* interstitial C near the interface of Al2O3 on 4H-SiC(0001), 1.1 Å into the amorphous Al2O3 from interface 1, the Si face, (0001), of 4H-SiC against Al2O3, bonded to 1 Al + 2 O at charge +2, bonded to 3 Al + 1 O at charge -2: hybrid DFT (HSE06) (remark: one site in one model; this method missed its lab check) isotropic C1̄3 hyperfine coupling of the atom with the most spin at charge state +1 72.1 MHz
* Al-for-Si substitution at a Si dangling bond whose Si is back-bonded to two C and one N, near the nitrided SiO₂/4H-SiC(112̄0) interface, depth 0.7 Å in 4H-SiC, interface 2: hybrid DFT (HSE06) (remark: one site in one model; this method missed its lab check) isotropic C1̄3 hyperfine coupling of the atom with the most spin at charge state +1 96.8 MHz